When Na_i in amorphous Cu50Zr50 (largest interstitial voids as initial sites, relaxed, arithmetic mean over sites) is calculated with r²SCAN (remark: not checked against measurements; a learned potential made the glass), the solution energy with bulk sodium as the reference state is 1.90 eV and the solution energy at the easiest hop's saddle against bulk Na is 3.01 eV.
When Cr on Mo's site in MoN in Pnma is calculated with optB86b-vdW on r2SCAN geometries (remark: not checked against measurements; the perfect host can distort, which makes this less sure), the defect formation energy of dissolved Cr, chemical potentials fixed by bulk Cr and bulk Mo is 0.13 eV.
When Ag on Mo's site in Mo3Si in Pm-3n is calculated with optB86b-vdW on r2SCAN geometries (remark: not checked against measurements), the defect formation energy of dissolved Ag, chemical potentials fixed by bulk Ag and bulk Mo is 2.98 eV.
We ran PBEsol on r2SCAN geometries on substitutional scandium in osmium in P63/mmc (remark: not checked against measurements) and found that its E_sol(Sc) vs. bulk Sc is 0.01 eV.
We ran PBEsol on r2SCAN geometries on a potassium atom occupying a silicon lattice site in trinickel silicide in Pm-3m (chemical potentials bounded by the elemental phases or spontaneous vacancy formation, competing compounds not considered) (remark: not checked against measurements) and found that its solution energy of K under Ni-rich conditions, relative to bulk K is 4.89 eV and its solution energy of K under Si-rich conditions, relative to bulk K is 7.01 eV.
We ran PBEsol on r2SCAN geometries on a ruthenium atom occupying a silicon lattice site in titanium disilicide in Cmcm (lowest-energy inequivalent site, rich limits bounded by the elemental phases or spontaneous vacancy formation, competing compounds not considered) (remark: not checked against measurements) and found that its solution energy of Ru under Ti-rich conditions, relative to bulk Ru is -0.80 eV and its solution energy of Ru under Si-rich conditions, relative to bulk Ru is 0.21 eV.
When a cadmium atom occupying a tantalum lattice site in ditantalum nitride in P-31m is calculated with optB86b-vdW on r2SCAN geometries (remark: not checked against measurements), the defect formation energy of dissolved Cd, chemical potentials fixed by bulk Cd and bulk Ta is 3.29 eV.
When an extra Mo atom in amorphous TeO2 (charge 0, mean over cells' lowest sites) is calculated with r²SCAN (remark: not checked against measurements; a learned potential made the glass), the solution energy with bulk molybdenum as the reference state is -1.87 eV and the incorporation energy relative to an isolated Mo atom is -7.48 eV.